The metal atom (of those within 4 Å) whose 1s level changes most at interstitial H (charge +1) in amorphous form of InGaZnO4 was studied in HSE06 ΔSCF on r2SCAN geometries (remark: not checked against measurements; a learned potential made the glass; without the cell's charged background, about 0.2 eV higher per unit of positive charge; some sites include a lasting rearrangement of the glass), where its Ga 2p BE shift vs. the defect-free film's Ga mean (average of 25 Ga sites) equals 0.31 eV, its Ga 2p BE shift vs. the defect-free film's Ga mean (lowest of 25 Ga sites) equals -0.16 eV, its Eb(Ga 2p, highest of 25 Ga sites) − Eb(Ga 2p, defect-free film mean) equals 0.69 eV, its Ga 2p core-level shift (CLS) averaged over the 17 sites with 4 O as bonded neighbours and referenced to the mean Ga binding energy in the defect-free film equals 0.36 eV, its Ga 2p core-level shift (CLS) averaged over the 8 sites with 5 O as bonded neighbours and referenced to the mean Ga binding energy in the defect-free film equals 0.21 eV and its In 3d BE shift vs. the defect-free film's In mean (average of 11 In sites) equals 0.21 eV.